| crystal | space group | system | expt. | method | remark | result |
|---|---|---|---|---|---|---|
| Hf1 Te6 Ti2 | P-31m | - | - | r2SCAN+D3(BJ) | doubtful: the average over energy may be far from the value at the Fermi level itself, and can even change the other way | density of states within about 0.2 eV of the Fermi energy 0.394 states/eV per atom |
| Bi1 Ge1 Sc1 Se2 Y3 | Pm | - | - | optB88-vdW | - | density of states within about 0.2 eV of the Fermi energy 0.294 states/eV per atom |
| B4 Mo3 Pt1 | Pmmm | ε_[100] = +1%, uniaxial | - | optB88-vdW | - | density of states within about 0.2 eV of the Fermi energy 0.491 states/eV per atom |
| LiVPt2 | P4/mmm | - | - | WC | - | density of states within about 0.2 eV of the Fermi energy 0.690 states/eV per atom; avg. Fermi velocity v_F 4.603 10⁵ m/s |
| Fe2 Pt1 Rh5 | I4/mmm | - | - | r²SCAN | - | density of states within about 0.2 eV of the Fermi energy 0.744 states/eV per atom; near-E_F spin polarization -3.17 %; largest local magnetic moment (spin contribution) 3.354 Bohr magnetons |
| As2 Cr1 | C2/m | - | - | PBEsol | - | density of states within about 0.2 eV of the Fermi energy 0.454 states/eV per atom |
| Sc2Au2Ag3 | C2/m | - | - | PBEsol | - | density of states within about 0.2 eV of the Fermi energy 0.356 states/eV per atom |
| As1 Fe1 | I41md | - | As1 Fe1 (MnP type, Pnma): ordered moment = 0.51 μB (for Fe, double helix) | PBEsol | - | density of states within about 0.2 eV of the Fermi energy 0.503 states/eV per atom; avg. Fermi velocity v_F 3.388 10⁵ m/s; near-E_F spin polarization -12.10 %; largest local magnetic moment (spin contribution) 1.355 Bohr magnetons |
| Os2Co3Ge | P-3m1 | on the lattice of Fe2Co3Ge | - | WC | - | density of states within about 0.2 eV of the Fermi energy 1.182 states/eV per atom; near-E_F spin polarization -6.10 %; largest local magnetic moment (spin contribution) 0.189 Bohr magnetons |
| Co4 Nb1 Ti5 | P4/mmm | 9 GPa | - | PBEsol | - | density of states within about 0.2 eV of the Fermi energy 1.047 states/eV per atom; largest local magnetic moment (spin contribution) 0.000 Bohr magnetons; near-E_F spin polarization 4.07 % |
| B1 Hf4 N4 Ti1 | I4/m | - | - | SCAN+rVV10 | - | density of states within about 0.2 eV of the Fermi energy 0.263 states/eV per atom |
| As1 Ca2 Cu2 P1 | P-6m2 | - | - | LDA | - | density of states within about 0.2 eV of the Fermi energy 0.170 states/eV per atom |
| PbNiO3 | Pm-3m | - | - | r²SCAN | doubtful | density of states within about 0.2 eV of the Fermi energy 0.622 states/eV per atom |
| B4 Nb1 V2 | Immm | lattice parameters set to Zr2NbB4 values | - | rev-vdW-DF2 | - | density of states within about 0.2 eV of the Fermi energy 0.547 states/eV per atom |
| Cd1 Ga1 P1 Te1 | R3m | - | - | MS-PBEl | - | density of states within about 0.2 eV of the Fermi energy 0.052 states/eV per atom |
| Al4 Ir5 W1 | P4/mmm | - | - | HSEsol | - | density of states within about 0.2 eV of the Fermi energy 0.108 states/eV per atom |
| Pd3Al | Pm-3m | - | - | PBEsol | - | density of states within about 0.2 eV of the Fermi energy 0.801 states/eV per atom; avg. Fermi velocity v_F 3.537 10⁵ m/s; G_Hill 63.60 GPa; isotropic Young's modulus in the Voigt–Reuss–Hill (VRH) scheme 171.8 GPa; second-order elastic constant C11 237.3 GPa; second-order elastic constant C12 169.2 GPa |
| Co2 Cu3 Fe3 | Pm | - | - | r²SCAN | - | density of states within about 0.2 eV of the Fermi energy 0.614 states/eV per atom; near-E_F spin polarization -55.53 %; largest local magnetic moment (spin contribution) 3.021 Bohr magnetons |
| N1 W1 | P63/mmc | - | - | LDA | - | density of states within about 0.2 eV of the Fermi energy 0.515 states/eV per atom |
| Cr1 Cs1 O2 | Fd-3m | - | - | PBEsol | - | density of states within about 0.2 eV of the Fermi energy 0.465 states/eV per atom; near-E_F spin polarization 99.97 %; second-order elastic constant C11 79.53 GPa; second-order elastic constant C12 86.07 GPa; second-order elastic constant C44 30.05 GPa; largest local magnetic moment (spin contribution) 2.338 Bohr magnetons |
| Ag1 Cu7 | P-6m2 | 6 GPa | - | r²SCAN | - | density of states within about 0.2 eV of the Fermi energy 0.294 states/eV per atom |
| UFe3B2 | P6/mmm | - | - | M06-SX | - | density of states within about 0.2 eV of the Fermi energy 0.132 states/eV per atom |
| tetragonal Mo2B | I4/mcm | -0.5% uniaxial strain along [001] | - | r²SCAN | - | density of states within about 0.2 eV of the Fermi energy 0.653 states/eV per atom; ΔE vs. the undeformed cell 0.359 meV atom⁻¹; uniaxial stress σ (positive in tension) -1.844 GPa |
| Al1 Rh2 W1 | P4/mmm | -1% isotropic strain within the (100) plane | - | HSE06 | - | density of states within about 0.2 eV of the Fermi energy 0.199 states/eV per atom; avg. Fermi velocity v_F 8.888 10⁵ m/s; ΔE vs. the undeformed cell 5.421 meV atom⁻¹; ⟨σ_∥⟩ (tension positive) -6.298 GPa |